First-principles data

- cubic perovskite RbPaO3, ion: Rb, by: vacancy, directions: 1: r2SCAN (on a learned potential's structures, which DFT didn't relax again where its forces were small, with any size correction from that potential's own relaxations) Rb vacancy migration barrier along the lowest-energy path 3.32 eV